Calculated properties

Compound, Space group, Functional, Result
Ga₂GeTe, No. 122, PET-MAD-S 1.6 (machine-learned potential), shear modulus (Hill average) 29.47 GPa; Young's modulus (Hill average) 74.91 GPa; elastic constant C11 80.87 GPa; elastic constant C12 40.47 GPa; elastic constant C13 41.20 GPa; elastic constant C33 82.85 GPa
Mg₄Ag₃In, No. 123, PET-OMAD-S (machine-learned potential), shear modulus (Hill average) 19.62 GPa; Young's modulus (Hill average) 53.13 GPa; elastic constant C11 107.0 GPa; elastic constant C12 18.39 GPa; elastic constant C13 58.60 GPa; elastic constant C33 62.27 GPa
HfZrNi₄B₄, No. 65, MACE-MPA-0 (machine-learned potential), shear modulus (Hill average) 131.8 GPa; Young's modulus (Hill average) 326.3 GPa; highest zone-centre vibration of the computed cell 509.2 cm⁻¹; energy of mixing from HfNi2B2 and ZrNi2B2 in the I4/mmm structure 0.206 meV/atom; Poisson's ratio (Hill average) 0.238; longitudinal speed of sound in a polycrystal 6.610 km/s
Mg₂ZnCdHf₂O₈, No. 44, PBEsol, shear modulus (Hill average) 58.82 GPa; Young's modulus (Hill average) 155.1 GPa; Poisson's ratio (Hill average) 0.319; longitudinal speed of sound in a polycrystal 5.648 km/s; transverse speed of sound in a polycrystal 2.913 km/s